Simulation summary

| compound | space group | case | functional | remark | result |
|---|---|---|---|---|---|
| Na2MoO2Te2 | C2/c | - | PBEsol | doubtful | hole conductivity effective mass (directional harmonic mean) 1.081 m0 |
| AuGaSe₂ | P4₂/m | - | r2SCAN | - | hole conductivity effective mass (directional harmonic mean) 0.760 m0; polycrystalline shear modulus in the Voigt-Reuss-Hill approximation 6.20 GPa; Young's modulus (Voigt–Reuss–Hill average) 15.44 GPa; c11 15.20 GPa; c12 0.97 GPa |
| YRhH₆ | R3̄m | - | r2SCAN | - | hole conductivity effective mass (directional harmonic mean) 0.265 m0; polycrystalline shear modulus in the Voigt-Reuss-Hill approximation 48.39 GPa; Young's modulus (Voigt–Reuss–Hill average) 121.3 GPa; c11 167.2 GPa; c12 45.03 GPa |
| LaLu₃S₄F₄ | Imm2 | - | r2SCAN | - | hole conductivity effective mass (directional harmonic mean) 0.564 m0; highest Gamma-point phonon wavenumber of the calculated cell 421.0 1/cm; formation energy referenced to the P63/mmc phases of LaSF and LuSF 22.81 meV per atom |
| CaZn₂PBr₃ | Pm | - | PBEsol | doubtful | hole conductivity effective mass (directional harmonic mean) 2.116 m0 |
| Cs₂AsF₅ | I4mm | - | PBEsol | doubtful | hole conductivity effective mass (directional harmonic mean) 7.534 m0 |
| YInCu₂O₄ | P6̄m2 | 2 + 2 superlattice | PBEsol | - | hole conductivity effective mass (directional harmonic mean) 4.366 m0; polycrystalline shear modulus in the Voigt-Reuss-Hill approximation 34.20 GPa; Young's modulus (Voigt–Reuss–Hill average) 94.34 GPa; Poisson's ratio (Voigt–Reuss–Hill average) 0.379; isotropic aggregate V_P 5.548 km s⁻¹; speed of sound (shear waves, polycrystal) 2.446 km s⁻¹ |
| Rb2InBiBr6 | R3 | - | PBEsol | - | hole conductivity effective mass (directional harmonic mean) 0.177 m0; polycrystalline shear modulus in the Voigt-Reuss-Hill approximation 4.75 GPa; Young's modulus (Voigt–Reuss–Hill average) 12.90 GPa; c11 23.95 GPa; c12 14.69 GPa; c13 12.95 GPa |
| RbLi2AsBr6 | R-3 | - | LDA | - | hole conductivity effective mass (directional harmonic mean) 1.832 m0 |
| LiCuAl₂SeTe₃ | P1 | - | LDA | - | hole conductivity effective mass (directional harmonic mean) 0.397 m0 |
| BaSr₃Mg₂SbAs₃ | Cm | - | PBEsol | - | hole conductivity effective mass (directional harmonic mean) 0.355 m0; polycrystalline shear modulus in the Voigt-Reuss-Hill approximation 23.27 GPa; Young's modulus (Voigt–Reuss–Hill average) 58.34 GPa; highest Gamma-point phonon wavenumber of the calculated cell 267.4 1/cm; formation energy referenced to the Cm phases of BaSr₃Mg₂Sb₄ and BaSr₃Mg₂As₄ 5.614 meV per atom; Poisson's ratio (Voigt–Reuss–Hill average) 0.254 |
| Na₂CdCl₂Br₂ | I4/mmm | - | WC | - | hole conductivity effective mass (directional harmonic mean) 1.532 m0 |